Formula & Case & Method & Remark & Result \\
\hline
In-Ga-Zn oxide (amorphous, 10:1:1 metal atomic ratio) & In atom (bonded to 6 O; 3.97 Å from the defect) at an O vacancy holding one H (charge +1; as H on metal; the missing O was bonded to 2 In and 1 Ga; nearest metals In at 1.8 Å, In at 2.2 Å, Ga at 2.8 Å, In at 3.2 Å and In at 3.6 Å) & r2SCAN & such values missed their lab check, which had only other elements; a learned potential made the glass & ¹¹⁵In NQCC (C_Q) -191 MHz; EFG asymmetry parameter η 0.80 \\
amorphous ternary oxide containing indium and gallium in a mole ratio of 2 to 1 & In atom (bonded to 5 O at 2.05 to 2.49 Å), quenched sample no. 6, free of defects & r2SCAN & such values missed their lab check, which had only other elements; a learned potential made the glass & ¹¹⁵In NQCC (C_Q) 173 MHz; EFG asymmetry parameter η 0.51 \\
amorphous In-Ga oxide (In:Ga = 1:1) & In atom (bonded to 5 O; 2.88 Å from the defect) at interstitial H (charge -1; as H on metal; nearest metals Ga at 1.5 Å, Ga at 2.6 Å, Ga at 2.9 Å, In at 2.9 Å and Ga at 3.0 Å) & r2SCAN & such values missed their lab check, which had only other elements; a learned potential made the glass; usually not the lowest form at this charge; includes a lasting rearrangement of the glass & ¹¹⁵In NQCC (C_Q) 249 MHz; EFG asymmetry parameter η 0.80 \\
amorphous In-Zn oxide (In:Zn = 2:1) & In atom (bonded to 5 O; 2.99 Å from the defect) at interstitial H (charge +1; as a hydroxyl; nearest metals Zn at 2.3 Å, In at 2.6 Å, In at 2.7 Å, In at 2.8 Å and In at 3.0 Å) & HSE06 on r2SCAN geometries & such values missed their lab check, which had only other elements; a learned potential made the glass & ¹¹⁵In NQCC (C_Q) -165 MHz \\